{"compound": "C15 LaPt2", "space_group": "Fd-3m", "system": "(110) surface, ending in half a plane of Pt over LaPt", "method": "r2SCAN meta-GGA", "work function [eV]": 3.6}
{"compound": "BN", "space_group": "F-43m", "system": "C on B's site next to interstitial H", "method": "HSE06 hybrid DFT", "net spin magnetic moment ms at defect charge +2 [μB]": 0, "net spin magnetic moment ms at defect charge +1 [μB]": 1, "net spin magnetic moment ms at defect charge 0 [μB]": 0, "net spin magnetic moment ms at defect charge -2 [μB]": 0}
{"compound": "diamond-cubic carbon", "system": "interstitial bromine diffusion, q=-1", "method": "RPA+ on r2SCAN's orbitals", "remark": "r2SCAN's barrier changed by +0.36 eV from the smaller supercell to the larger, so it may not be converged in the cell's size; r2SCAN's own value at that k-point differs by 0.74 eV from that with the cell's usual sampling, so the defect's levels disperse or its state differs; not checked against measurements", "migration energy for three-dimensional diffusion [eV]": 5.47}
{"compound": "Cu4Yb3Ge4", "space_group": "Immm, #71", "system": "(001) facet, top layer Yb, then 2 Cu", "method": "r2SCAN meta-GGA", "work function [eV]": 2.7}